When vanadium incorporated on the Ga sublattice in Ga2GeNa2O6 (C2/m) is calculated with DD-RSH-CAM, the trap level Et − Ev (+2/+1) is 1.25 eV and the trap depth Ec − Et (0/−1) is 1.10 eV.

We ran r2SCAN with HSE06 band edges on O incorporated on the P sublattice (OP) in gamma-manganese tetraphosphide (at (0.2, 0.25, 0.44), Wyckoff 4a) and found that its trap level Et − Ev (+1/0) is 0.83 eV and its trap depth Ec − Et (+1/0) is 0.89 eV.

When an interstitial Fe atom (Fe_i) in elemental silicon (Si) is calculated with HSE, the trap level Et − Ev (+1/0) is 0.76 eV and the trap depth Ec − Et (+1/0) is 0.39 eV. Measurements on Si (Fd-3m) find a defect level above the valence band of 0.4 eV (single crystal, for Fe, interstitial, donor) and a defect level below the conduction band of 0.78873 eV (single crystal, for Fe, donor, neutral interstitial Fe, 0/+, lowest of three series (Fe+ core in ground level), transmission and photothermal ionization).

We ran DD-RSH-CAM on Li incorporated on the Sr sublattice (LiSr) in tetragonal double perovskite GaO6SbSr2 and found that its trap level Et − Ev (0/−1) is 1.60 eV and its trap depth Ec − Et (0/−1) is 3.01 eV.

When a vacant Sb site (VSb) in IrSSb (Pbca) is calculated with HSE, the trap level Et − Ev (0/−1) is 1.04 eV, the trap depth Ec − Et (0/−1) is 1.04 eV, the trap level Et − Ev (−1/−2) is 1.32 eV, the trap depth Ec − Et (−1/−2) is 0.76 eV, the trap level Et − Ev (−2/−3) is 1.89 eV and the trap depth Ec − Et (−2/−3) is 0.19 eV.

We ran r2SCAN with HSE06 band edges on F incorporated on the O sublattice (FO) in Ba4O19Sb6 (I23) (at (0, 0, 0), Wyckoff 2a) (remark: further charges may be stable) and found that its trap level Et − Ev (+1/0) is 2.73 eV.

We ran r2SCAN with HSE06 band edges on vanadium incorporated on the Hf sublattice in cotunnite hafnium(IV) oxide and found that its trap level Et − Ev (+1/0) is 1.67 eV, its trap depth Ec − Et (+1/0) is 3.31 eV, its trap level Et − Ev (0/−1) is 2.34 eV, its trap depth Ec − Et (0/−1) is 2.64 eV, its trap level Et − Ev (−1/−2) is 4.33 eV and its trap depth Ec − Et (−1/−2) is 0.65 eV.

We ran r2SCAN with HSE06 band edges on Nb on Hf's site in HfTiO4 (P2/c) (remark: further charges may be stable) and found that its trap level Et − Ev (+1/0) is 3.53 eV and its trap depth Ec − Et (+1/0) is 1.30 eV.

We ran r2SCAN with HSE06 band edges on Co incorporated on the Sn sublattice (CoSn) in magnesium tin nitride (MgSnN2) (I-42d) and found that its trap level Et − Ev (+2/+1) is 0.35 eV and its trap depth Ec − Et (0/−1) is 0.30 eV.

We ran DD-RSH-CAM on Cu on the Ti site (CuTi) in Cu2Se3Ti (C2/m) (remark: further charges may be stable) and found that its trap level Et − Ev (−1/−2) is 0.31 eV and its trap depth Ec − Et (−1/−2) is 0.63 eV.

We ran HSE on B on the N site (BN) in h-boron nitride (remark: further charges may be stable) and found that its trap level Et − Ev (+1/0) is 0.55 eV, its trap depth Ec − Et (+1/0) is 4.97 eV, its trap depth Ec − Et (0/−1) is 2.15 eV, its trap level Et − Ev (−1/−2) is 4.41 eV and its trap depth Ec − Et (−1/−2) is 1.11 eV.

We ran HSE on a vacant In site (VIn) in double perovskite InO6Sr2Ta and found that its trap level Et − Ev (+3/+1) is 1.18 eV.

We ran HSE on O incorporated on the Sb sublattice (OSb) in AlIn2Sb3 (I-4m2) (4f position, fractional coordinates 0, 0.5, 0.58) and found that its trap level Et − Ev (+1/−1) is 0.51 eV and its trap depth Ec − Et (+1/−1) is 0.43 eV.

When interstitial S (S_i) in FHfKS2 (P21/m) is calculated with r2SCAN with HSE06 band edges, the trap level Et − Ev (+2/0) is 0.39 eV, the trap depth Ec − Et (0/−1) is 0.07 eV and the trap depth Ec − Et (−1/−2) is 0.06 eV.

We ran HSE on N on Te's site in 2H-WTe2 (P63/mmc) and found that its trap level Et − Ev (0/−1) is 0.62 eV and its trap depth Ec − Et (0/−1) is 0.62 eV.

When interstitial Ba in hexagonal antiperovskite Ba3SbN (P63/mmc) is calculated with r2SCAN+rVV10 with HSE06 band edges, the trap level Et − Ev (+2/+1) is 0.80 eV and the trap depth Ec − Et (+2/+1) is 0.63 eV.

We ran r2SCAN with HSE06 band edges on interstitial Te (Te_i) in ordered BeTe0.5Se0.5 (I-42d) and found that its trap level Et − Ev (+2/0) is 0.27 eV, its trap depth Ec − Et (+2/0) is 2.68 eV, its trap level Et − Ev (0/−2) is 2.70 eV and its trap depth Ec − Et (0/−2) is 0.25 eV.

When Ti incorporated on the Ta sublattice (TiTa) in wolframite-type gallium orthotantalate is calculated with r2SCAN with HSE06 band edges (remark: further charges may be stable), the trap level Et − Ev (+3/0) is 0.81 eV and the trap depth Ec − Et (+3/0) is 4.34 eV.

We ran DD-RSH-CAM on Cu on the Si site (CuSi) in CuP3Si2 (Cc) (at (0.01, 0.25, 0.5), Wyckoff 4a) and found that its trap level Et − Ev (0/−1) is 0.05 eV and its trap depth Ec − Et (0/−1) is 0.87 eV.

We ran PBE0 on a N–Ca defect pair (NO–CaLa) in rhombohedral lanthanum aluminium oxide (remark: Ca_La–N_O(+5) may not be converged) and found that its trap level Et − Ev (+5/+4) is 0.47 eV.

When Mn incorporated on the Cd sublattice (MnCd) in Cd3O2S (Cc) (at (0.06, 0.23, 0.51), Wyckoff 4a) is calculated with r2SCAN with HSE06 band edges, the trap level Et − Ev (+3/+2) is 0.29 eV, the trap depth Ec − Et (+3/+2) is 0.85 eV, the trap level Et − Ev (+2/+1) is 0.55 eV, the trap depth Ec − Et (+2/+1) is 0.59 eV and the trap depth Ec − Et (+1/0) is 0.14 eV.